Simulation summary

monoclinic HfO2, H_i–F_i center, in the q = 0 charge state; r²SCAN (remark: such values missed their lab check, which had only other elements; the frozen core may make Hf's shifts 10 to 20% too large); defect-induced change in the 4f binding energy of one hafnium atom 1.9 Å from the center of the defect (initial-state model, relative to the perfect crystal): 0.17 eV; defect-induced change in the 4f binding energy of one hafnium atom 2.0 Å from the center of the defect (initial-state model, relative to the perfect crystal): 0.35 eV; defect-induced change in the 4f binding energy of one hafnium atom 2.4 Å from the center of the defect (initial-state model, relative to the perfect crystal): 0.24 eV; defect-induced change in the 4f binding energy of one hafnium atom 3.7 Å from the center of the defect (initial-state model, relative to the perfect crystal): 0.27 eV; defect-induced change in the 4f binding energy of one hafnium atom 4.0 Å from the center of the defect (initial-state model, relative to the perfect crystal): 0.01 eV
monoclinic HfZrO4 (hafnium zirconium oxide) (Pc, monoclinic), N_O–Mg_Hf center, polar o-phase, (001) planes stacked Hf/Zr/Hf/Zr, q = +3, O site with 2 × d(Hf–O) of 2.04–2.13 Å and 1 × d(Zr–O) of 2.17 Å; r²SCAN (remark: such values missed their lab check, which had only other elements); defect-induced change in the 4f binding energy of one hafnium atom 3.0 Å from the center of the defect (initial-state model, relative to the perfect crystal): 0.50 eV; defect-induced change in the 3d binding energy of one zirconium atom 3.1 Å from the center of the defect (initial-state model, relative to the perfect crystal): 0.43 eV; defect-induced change in the 3d binding energy of one zirconium atom 3.8 Å from the center of the defect (initial-state model, relative to the perfect crystal): 0.81 eV
HfSiO4 (I41/amd), Al on Si's site, charge -1; r²SCAN (remark: such values missed their lab check, which had only other elements; the frozen core may make Hf's shifts 10 to 20% too large); mean initial-state Hf 4f binding energy shift of 2 atoms at 3.0 Å from the defect centre, relative to the pristine crystal: -0.52 eV; mean initial-state Hf 4f binding energy shift of 2 atoms at 3.6 Å from the defect centre, relative to the pristine crystal: -0.49 eV